First-principles data

* annealed hcp Ru(10-10) surface with 4.3 randomly deposited Cl atoms per nm², mean of 2 samples, cut with its top layer 0.78 Å above the next, 92 Å² surface cell: LAK + Boltzmann transport (remark: the same calculation in r2SCAN missed its lab check) surface diffuseness 1 − p (0 = fully specular) 0.730, current-direction-averaged slope of film resistivity versus inverse thickness per surface, thick-film limit 4.93 μΩ cm nm, excess resistivity × film thickness per surface, thick-film limit, for current flow along [1-210] 6.32 μΩ cm nm, excess resistivity × film thickness per surface, thick-film limit, for current flow along [0001] 3.54 μΩ cm nm
* SiBrCl<sub>3</sub> on the Si-terminated (10-12) surface of TaSi<sub>2</sub>: r2SCAN+rVV10//rev-vdW-DF2 (remark: the same calculation in rev-vdW-DF2 missed its lab check on binding energies) Gibbs adsorption energy within the harmonic approximation at 200 °C and 10 Pa 0.81 eV, Gibbs adsorption energy within the harmonic approximation at 300 °C and 10 Pa 1.05 eV, Gibbs adsorption energy within the harmonic approximation at 400 °C and 10 Pa 1.30 eV
* CF<sub>2</sub> adsorbed on the fluorinated wurtzite ZnO(10-10) surface with a surface F density of 11.9 nm⁻², molecular adsorbate, areal density 0.75 nm⁻²: r2SCAN+rVV10 (remark: the surface is metastable, as it has a lower form; at best metastable, as a reacted form is lower in r2SCAN+rVV10; a bond of the surface opens) shortest bond length between an C atom of the adsorbate and an Zn atom of the surface 2.00 Å, shortest bond length between an C atom of the adsorbate and an O atom of the surface 1.38 Å, largest C-F bond length change, adsorbed minus free molecule 0.118 Å
* hexagonal cadmium sulfide, Ti<sub>i</sub>: r2SCAN+rVV10 with HSE06 band edges (remark: a lower state may be missing; an unsure finite-size correction; such peaks were too low in GaN) PL band maximum ħω_max for radiative capture of a CBM electron in charge state +3 1.03 eV
* amorphous InGaZnO4 of low density (5.53 g/cm³), O atom (bonded to 2 In and 1 Zn; to 3 In and 1 Zn without the defect; 3.77 Å from the defect) at an O vacancy (charge 0; the missing O was bonded to 2 In and 1 Ga; nearest metals In at 1.9 Å, In at 2.0 Å, Ga at 2.9 Å, Zn at 3.9 Å and Zn at 4.0 Å): DFT (r2SCAN) (remark: not checked against measurements; a learned potential made the glass; with the core hole its sign may differ) initial-state O 1s binding energy relative to the average for oxygen in the defect-free film -0.43 eV, O 1s binding energy shift in the initial-state approximation, relative to the same atom without the defect -0.16 eV
* splitting of an adsorbed Si<sub>2</sub>H<sub>6</sub> molecule into 2 SiH<sub>3</sub> adspecies on Mo(111): rev-vdW-DF2 (remark: this method missed its lab check; it probably has a faster way to split) intrinsic activation energy of the surface step, from the adsorbed reactant 0.02 eV, E<sub>a</sub>,app (from the gas-phase reactant) -2.00 eV
* pristine TiN(100), reaction [CH3O]* + Mo(PhEt)2 → [CH3O]Mo(PhEt)* + PhEt (Mo(PhEt)2 = bis(ethylbenzene)molybdenum) at a full inhibitor layer of trimethoxy(propyl)silane (bound by Si(nPr)(OMe)3 → SiC5H13O2* + CH3O*; 1.7 per nm²), simulation cell cross-section 1.78 nm²: rev-vdW-DF2//r2SCAN+rVV10 (remark: not checked against measurements) reaction energy from the separated reactants to the adsorbed products 1.47 eV, reaction energy including product desorption, relative to the separated reactants 0.48 eV
* nickel monoaluminide (NiAl) in #221, B<sub>Al</sub>: r2SCAN + defect scattering theory (remark: not checked against measurements; may not be converged with the cell's size) dilute-limit defect resistivity per at.% 3.53 μΩ cm per at.%
* amorphous indium zinc oxide with an atomic In:Zn ratio of 1:2, Zn atom (neighbours O at 2.00, 2.01, 2.03, 2.31, 2.33 and 2.45 Å; nearest metal Zn at 2.81 Å; 4.63 Å from the defect) at an O vacancy (charge +1; the missing O was bonded to 2 In and 1 Zn; nearest metals Zn at 1.7 Å, In at 1.8 Å, In at 2.3 Å, In at 3.3 Å and Zn at 3.6 Å): DFT (r2SCAN) (remark: not checked against measurements; a learned potential made the glass; the isotropic part lacks core polarization; this form is never the stable one in HSE06) isotropic ⁶⁷Zn hyperfine coupling constant 5.3 MHz, smallest-magnitude ⁶⁷Zn A-tensor principal component 4.8 MHz, principal value of A(⁶⁷Zn) with the second-largest magnitude 4.9 MHz, largest-magnitude ⁶⁷Zn A-tensor principal component 6.2 MHz
* silicon (Si), Co<sub>Si</sub>, charge q = -1, electron spin 1, symmetry ≈ Cs: r2SCAN on HSE06 geometries net unpaired spin on all cobalt atoms combined 1.58 electrons, net unpaired spin on all silicon atoms combined 0.42 electrons
* carbon (C) in #227, substitutional Sn on the C site at a perfect 60° dislocation, Burgers vector 1/2⟨110⟩, line along ⟨110⟩, glide plane (111), core structure: glide set, with a 5/7 ring and its core atoms paired along the line, one defect per 10.1 Å of line: dielectric-dependent r2SCAN hybrid on r2SCAN geometries (remark: the same calculation in r2SCAN missed its lab check in Si) E<sub>b</sub> to the dislocation (q = 0, E<sub>b</sub> > 0 attractive) 7.94 eV
* Si<sub>0.75</sub>Ge<sub>0.25</sub>(001)/SiO<sub>2</sub> heterostructure with the Si<sub>0.75</sub>Ge<sub>0.25</sub> epitaxially strained to Si, O atom (bonded to 2 Si at 1.63 to 1.64 Å with an angle of 134°; 4.0 Å from the defect's centre; 2.5 Å into the amorphous SiO2 from the interface) at an O vacancy (charge 0; 5.6 Å into the amorphous SiO2 from the interface) in a stack: HSE06 ΔSCF (remark: atoms' shifts narrowly missed their lab check; one small model of the interface; the alloy is an ordered stand-in) ΔE<sub>B</sub>(O 1s) referenced to the average line position inside the a-SiO<sub>2</sub> layer without the defect -0.06 eV
* a-In–Ga–Zn–O with cation ratio In:Ga:Zn = 1:1:4, Ga atom (bonded to 4 O; 3.76 Å from the defect) at an O vacancy holding one H (charge +1; as H on metal; the missing O was bonded to 1 In, 1 Ga and 1 Zn; nearest metals In at 1.8 Å, Zn at 2.5 Å, Ga at 2.6 Å, In at 3.2 Å and Zn at 3.4 Å): LAK on r2SCAN geometries (remark: such values missed their lab check; a learned potential made the glass) ⁷¹Ga quadrupole coupling constant (C_Q) 15.8 MHz
* a-In–Ga–Zn–O with cation ratio In:Ga:Zn = 1:1:2, In atom (with a share of the trapped electrons; neighbours O at 2.18, 2.19, 2.31 and 2.32 Å; nearest metal In at 2.89 Å; 3.76 Å from the defect) at interstitial H (charge -1; as a hydroxyl; nearest metals Ga at 2.3 Å, Zn at 2.4 Å, Zn at 2.5 Å, Zn at 2.5 Å and In at 3.1 Å): r2SCAN ΔSCF (remark: not checked against measurements; a learned potential made the glass; it may ionize in a larger cell; metals trap two of the electrons, and in HSE06 such forms are almost never as stable as charge +1; without the cell's charged background, about 0.2 eV higher per unit of positive charge) core-electron binding energy shift ΔCEBE of In 3d from the In mean in the defect-free film -0.63 eV
* near-interface oxygen vacancy in a-HfO<sub>2</sub>/a-InGa<sub>3</sub>Zn<sub>2</sub>O<sub>8</sub>, a-InGa<sub>3</sub>Zn<sub>2</sub>O<sub>8</sub> side, 5.0 Å from interface 1, local coordination 2 Ga + 1 Zn, Fermi level at the valence band maximum of a-InGa<sub>3</sub>Zn<sub>2</sub>O<sub>8</sub>, O<sub>2</sub> molecule reference: DFT (r2SCAN) (remark: one site in one model; not checked against measurements) E<sub>f</sub> (q = +1) 2.29 eV, E<sub>f</sub> (q = 0) 3.87 eV
* bare W(110), reaction Hf(OiPr)4 → C12H27HfO4* + H* (by C-H scission; Hf(OiPr)4 = tetraisopropoxohafnium) at a full inhibitor layer of acetic acid (bound by AcOH → C2H3O2* + ½ H2; 7.4 per nm²), less one molecule per cell,, 1.48 nm² cell: r2SCAN+rVV10 (remark: not checked against measurements) E<sub>TS</sub> relative to the separated reactants 1.62 eV, energy barrier with respect to the adsorbed state 2.38 eV, change in transition-state energy on inhibition, inhibited minus uninhibited, most favourable site on each surface 4.97 eV, reaction energy from the separated reactants to the adsorbed products 1.31 eV
* aqueous-phase [V(OH)<sub>2</sub>(H<sub>2</sub>O)<sub>4</sub>]+, S = 1 state in an octahedral environment: ωB97M-V/SMD//B3LYP-D4 with no outer waters V partial atomic charge (IAO) 1.43 e, ⟨q<sub>IAO</sub>⟩ of the OH ligands -0.52 e, average IAO charge per water ligand 0.15 e, q<sub>IAO</sub>(most positive H) 0.439 e, integrated spin density on V 2.00
* the reaction Al(C2H5)(Cp)* → Al(Cp)* + C2H5* on Al-terminated Al3Ta(110): harmonic transition-state theory on RPBE//rev-vdW-DF2 (remark: no saddle was found on the path) log10 k<sub>fwd</sub> (s⁻¹) at 200 °C 11.4, log10 k<sub>fwd</sub> (s⁻¹) at 300 °C 11.8, log10 k<sub>fwd</sub> (s⁻¹) at 400 °C 12.0, log₁₀(k_−1/s⁻¹), reverse step, per site with θ = 1 for each reacting adsorbate, T = 300 °C 11.5
* alpha-quartz GeO2 in P3121, B on Ge's site, charge +1, spin 1, about C1 symmetry, nucleus: Ge with 4 O at 1.73 to 1.81 Å, 3.35 Å from the atom with the most spin: hybrid DFT (HSE06) (remark: a lower, rearranged state exists; the isotropic part lacks core polarization) smallest-magnitude principal value of the ⁷³Ge hyperfine tensor 5.13 MHz, ⁷³Ge A-tensor principal component (second largest in magnitude) 5.25 MHz, principal ⁷³Ge HFCC of greatest magnitude 5.34 MHz
* an O vacancy with added H near the interface of SiO2 on 4H-SiC(11-20), 0.6 Å into the amorphous SiO2 from interface 1: DFT (r2SCAN) (remark: one site in one model; shallow levels aren't counted; the passivant doesn't stay bonded at the defect) stable charge state in the p-type limit (E<sub>F</sub> at the top of the 4H-SiC valence band) 1 e, stable charge state at the CBM of 4H-SiC -1 e
* PdBi in P63/mmc: RPBE + Boltzmann transport (remark: the same calculation in r2SCAN missed its lab check) electron mean free path λ along a at 295 K, from the ρλ product and the phonon-limited resistivity 8.12 nm, phonon-limited electron mean free path at 295 K along the c axis, calculated as ρλ divided by the phonon-limited resistivity 7.46 nm, electron mean free path along [100], weighted by contribution to the current, at 295 K 8.50 nm, current-weighted electron MFP along c at 295 K 8.70 nm
* amorphous Al2O3 with 7.2 OH per nm², reaction O-H* + Mo(MeCp)(CO)2(NO) → O-Mo(CO)2(NO)* + MeCpH (Mo(MeCp)(CO)2(NO) = dicarbonyl(methylcyclopentadienyl)(nitrosyl)molybdenum) at a full inhibitor layer of bis(dimethylamino)dimethylsilane (bound by SiMe2(NMe2)2 + H* → SiC4H12N* + C2H7N; 1.8 per nm²), 1.11 nm² cell, gas at 10 Pa: transition-state theory on rev-vdW-DF2//r2SCAN+rVV10 (remark: not checked against measurements; an unconfirmed saddle; one patch of a glass that a learned potential made; the slab has a lower form; with estimated vibrations) log k (base 10, k in s⁻¹) for the surface reaction from the adsorbed state at 250 °C -10.1
* rhodium silicide (RhSi) in #198, unsupported Ø 0.59 nm nanowire with [110] axial orientation, made, 14-atom Rh<sub>7</sub>Si<sub>7</sub> repeat unit, axial transport at 300 K: DFT (r2SCAN) (remark: not checked against measurements) G<sub>ball</sub> 1.64 G₀, area-normalized ballistic conductance 0.468 ×10¹⁵ S/m², ballistic conductance per unit area normalised by its bulk value 4.77, σ/σ<sub>bulk</sub> (same constant τ) 4.17
* methyl-functionalized amorphous SiO<sub>2</sub> (model of SiOCH) with 2.8 Si-CH<sub>3</sub>/nm² and 1.4 OH/nm², (ethylcyclopentadienyl)(pyrrolyl)ruthenium adsorbed, simulation cell cross-section 1.45 nm²: transition-state theory on r2SCAN+rVV10 (remark: not checked against measurements; one patch of a glass that a learned potential made; the slab may have a lower form) E<sub>a</sub>(molecular desorption, 250 °C) in the Arrhenius rate law 0.96 eV, log10 of the prefactor of molecular desorption in s⁻¹ at 250 °C 18.4, log10 k<sub>des</sub> (k<sub>des</sub> in s⁻¹) for desorption of the intact molecule at 150 °C 7.0, log10 k<sub>des</sub> (k<sub>des</sub> in s⁻¹) for desorption of the intact molecule at 250 °C 9.2, log10 k<sub>des</sub> (k<sub>des</sub> in s⁻¹) for desorption of the intact molecule at 350 °C 10.6, log10 k<sub>des</sub> (k<sub>des</sub> in s⁻¹) for desorption of the intact molecule at 450 °C 11.7
* bare (111) face of copper, reaction MoCl5 → MoCl4* + Cl* at a full inhibitor layer of ethanol (bound by EtOH → C2H5O* + ½ H2; 4.7 per nm²), 1.48 nm² periodic slab, gas held at 10 Pa: transition-state theory on rev-vdW-DF2//r2SCAN+rVV10 (remark: not checked against measurements; an unconfirmed saddle; the inhibitors move aside, over an unknown barrier; the product can fall back, so it assumes a further step that takes 1 s; with estimated vibrations) log10(net TOF / s⁻¹) at 250 °C, without competing reactions -4.0, log10(net TOF / s⁻¹) at 400 °C, without competing reactions -3.1, log10(net TOF / s⁻¹) at 550 °C, without competing reactions -3.7
* the third transition state in the aqueous cleavage of the Si-Sb bond of SiH2(OH)-SbH2 (a cluster model of antimony-doped silicon) by HF, 3 further explicit waters, etchant at 1 mol/L, associative path; at this point: H transfer: B3LYP-D4/C-PCM silicon–antimony separation along the bond to the leaving group 4.217 Å, imaginary frequency magnitude 1115 1/cm
* clean C54-TiSi<sub>2</sub>(001), surface Ti atom (bonded to 7 Si, and to C of the adsorbate; level with the adsorbate-free surface's top heavy atom) beside intact adsorbed SiMe3(NHSiMe3), areal coverage of 0.64 per square nanometer: RPBE ΔSCF on r2SCAN+rVV10 geometries (remark: its lab check passed, but had no case like this; the thin slab distorts; the surface is metastable, as it has a lower form; a bond of the surface opens) XPS chemical shift of Ti 2p3/2 from the substrate component 0.52 eV
* ditantalum nitride (Ta<sub>2</sub>N) in #162, Ru in solid solution, element-rich limits at μ<sub>i</sub> = μ<sub>i</sub>(pure element) or where a vacancy formation energy reaches zero, other compounds neglected: DFT (r2SCAN) (remark: not checked against measurements; a lower, disordered structure isn't counted; this route is in doubt) Ta-rich equilibrium activation enthalpy of interstitial diffusion, with its most stable site as the zero of energy 5.18 eV, N-rich equilibrium activation enthalpy of interstitial diffusion, with its most stable site as the zero of energy 6.72 eV
* reaction TiI* + H* → Ti* + HI* on Si-terminated TiSi(210) (axes b < c < a): harmonic transition-state theory on r2SCAN+rVV10//rev-vdW-DF2 (remark: the same calculation in rev-vdW-DF2 missed its lab check on barriers; probably too high; no saddle, and the path may rise further) log10 of the forward rate constant in site⁻¹ s⁻¹ at 200 °C and unit coverages -12.0, log10 of the forward rate constant in site⁻¹ s⁻¹ at 300 °C and unit coverages -7.3, log10 of the forward rate constant in site⁻¹ s⁻¹ at 400 °C and unit coverages -4.1, log₁₀(k_−1/s⁻¹), reverse step, per site with θ = 1 for each reacting adsorbate, T = 300 °C 12.7
* the gas-phase dissociative electron attachment e⁻ + BMeI → BI⁻ + CH3: r2SCAN-D4//ωB97X-D3(BJ) (remark: not checked against measurements) 0 K thermochemical limit for the reaction 2.38 eV
* 4H-silicon carbide, Fe<sub>i</sub>, μ<sub>tot</sub>(q = +1) = 3 μB, μ<sub>tot</sub>(q = 0) = 2 μB, q = 0 in a metastable atomic configuration: DD-r2SCAN + one-dimensional multiphonon theory with HSE06 coupling (remark: other routes probably dominate; depends on where the coupling is taken; such values missed their lab check badly, and real capture can be far faster) direct multiphonon electron capture cross-section at 300 K, charge state +1 2.8e-20 cm²
* homolytic cleavage of the Be–Br bond in gaseous BeBr: PBE0-D3(BJ)//ωB97X-D3(BJ) (remark: not checked against measurements) bond cleavage energy at 0 K 3.43 eV